MnFe8Pt2Pd in Pm, neutral Mn-on-Fe antisite (site 2 of 5), 24-atom cell / DFT-r2SCAN (remark: not the ground state; doubtful: the cells may differ in a second way, such as a distortion that only some of them made, so their differences needn't come from the stated change) / density of states within about 0.4 eV of the Fermi level 0.637 states/eV per atom / spin polarisation near the Fermi level -49.86 % / net spin moment of the cell 55.95 μB
CsCuZnSe2 in Cmme, S substituting for Se, 25% S / DFT-HSE06 (remark: doubtful) / lattice constant b 14.22 Å
SrGaTaO$_{5}$ in C2/c, monoclinic, (110) face, 10.4 Å thick / DFT-r2SCAN / electron affinity 1.85 eV
BaScAu in P4/nmm, tetragonal, (100) face, 9.6 Å thick / BEEF-vdW / density of states within about 0.2 eV of the Fermi level 1.514 states/eV per atom
Mn2ZnC in P63/mmc, (10-10) surface, 12.2 Å film / DFT-HSE06 (remark: doubtful: it includes the strain energy of another functional's geometry) / surface energy 1.57 J/m2
In$_{3}$GaSe$_{3}$S in Pmc2$_{1}$, orthorhombic / r2SCAN-L / hole mass (harmonic mean over directions) 0.330 m_e
FePt$_{2}$Ni in I$\bar{4}$m2, tetragonal / r2SCAN+rVV10 / density of states within about 0.2 eV of the Fermi level 0.767 states/eV per atom / mean Fermi velocity 3.190 10⁵ m/s / spin polarisation near the Fermi level -56.73 % / largest spin moment on one atom 3.381 μB
Mn$_{2}$TiS$_{4}$ in C2/m, monoclinic, (110) face, 9.4 Å thick / DFT-PBEsol / density of states within about 0.2 eV of the Fermi level 0.618 states/eV per atom / spin polarisation near the Fermi level -11.60 % / largest spin moment on one atom 3.077 μB